DFT results

Sr3CaCoO6 [R-3c]; r2SCAN+U; elastic constant (C11): 196 GPa; elastic constant (C12): 73.4 GPa; elastic constant (C13): 57.9 GPa; elastic constant (C33): 252 GPa; elastic constant (C44): 63.7 GPa; elastic constant (C14): 0.8 GPa
B2 TmTl; r2SCAN; elastic constant (C11): 73.5 GPa; elastic constant (C12): 57.9 GPa; elastic constant (C44): 33.3 GPa
Sr3Sc(BO3)3 [R-3]; r2SCAN; elastic constant (C15): 11.7 GPa
SrMnZrN3 [P21/m]; r2SCAN; elastic constant (C44): 71.5 GPa; elastic constant (C55): 55.8 GPa; elastic constant (C66): 66.6 GPa; elastic constant (C15): 4.6 GPa; elastic constant (C25): 11.3 GPa; elastic constant (C35): 43.6 GPa
arsenopyrite-type RuSbS; r2SCAN; elastic constant (C46): -22.2 GPa
Ba₂Te₂S₅ [P1̄, no. 2]; r2SCAN+rVV10; elastic constant (C11): 36.8 GPa; elastic constant (C12): 22.1 GPa; elastic constant (C13): 18.1 GPa; elastic constant (C22): 60.3 GPa; elastic constant (C23): 25.7 GPa; elastic constant (C33): 52.2 GPa
SmFeGe₂O₇ [P2₁/c, no. 14]; r2SCAN+U; elastic constant (C46): -2.6 GPa
HfTi₃O₈ [P1̄, no. 2]; r2SCAN; elastic constant (C11): 336 GPa; elastic constant (C12): 55.1 GPa; elastic constant (C13): 148 GPa; elastic constant (C22): 231 GPa; elastic constant (C23): 146 GPa; elastic constant (C33): 374 GPa
FeCoB2 [Pmc21]; r2SCAN; elastic constant (C44): 137 GPa; elastic constant (C55): 188 GPa; elastic constant (C66): 209 GPa
Ba₆IrPd [C2/m, no. 12]; r2SCAN+rVV10; elastic constant (C44): 6.0 GPa; elastic constant (C55): 12.4 GPa; elastic constant (C66): 6.7 GPa; elastic constant (C15): -2.7 GPa; elastic constant (C25): 0.3 GPa; elastic constant (C35): -0.8 GPa
BaSr₃Zr₄Se₁₂ [Pm, no. 6]; r2SCAN+rVV10; elastic constant (C11): 64.5 GPa; elastic constant (C12): 34.6 GPa; elastic constant (C13): 41.9 GPa; elastic constant (C22): 109 GPa; elastic constant (C23): 28.9 GPa; elastic constant (C33): 91.4 GPa
Mg3Zn2Ga4 [C2/m]; r2SCAN; elastic constant (C11): 98.0 GPa; elastic constant (C12): 47.7 GPa; elastic constant (C13): 47.5 GPa; elastic constant (C22): 132 GPa; elastic constant (C23): 33.0 GPa; elastic constant (C33): 87.8 GPa